{"formula": "Ge11C", "sg": "P3m1", "case": "+0.8% biaxial strain in the (0001) plane", "xc": "SCAN", "D(E) averaged from about 0.4 eV below to about 0.4 eV above EF [states/eV per atom]": 0.077}
{"formula": "titanium orthosilicate (TiSiO4)", "sg": "F-43m", "xc": "PBE", "calculated minimum vertical band gap [eV]": 4.233}
{"formula": "ordered In0.2Al0.8N", "sg": "R-3m", "xc": "PBEsol", "unit-cell edge length a [Å]": 2.946, "unit-cell edge length c [Å]": 36.45, "density [g/cm^3]": 5.325, "average distance from each atom to its closest neighbor [Å]": 2.067, "distance from indium to the closest atom in its first coordination shell [Å]": 2.253, "maximum distance from In to its first-shell neighbors [Å]": 2.253}
{"formula": "O6SSn3", "case": "2D sheet", "xc": "LDA", "hole eff. mass (directional harmonic avg.) [mₑ]": 1.053}
{"formula": "WS2", "case": "sheet, +3% biaxial strain in its plane", "xc": "HSE06@PBE", "calculated VBM–CBM gap [eV]": 1.6}
{"formula": "PtS2Se2Sn", "case": "2D sheet, +3% biaxial strain in its plane", "xc": "PBE", "E_strain [meV per atom]": 19.92, "average in-plane stress (tensile positive) [N/m]": 2.502}
{"formula": "HfSi2V", "sg": "Pmn21", "xc": "PET-OMat-S (machine-learned potential)", "minimum optical phonon frequency ω_min at the Γ point (imaginary modes negative) [1/cm]": 124.2}
{"formula": "CuNi", "sg": "Pmmn", "case": "+1.5% biaxial strain in the (001) plane, other dimensions held", "xc": "PBEsol", "net magnetization [Bohr magnetons per atom]": 0.1}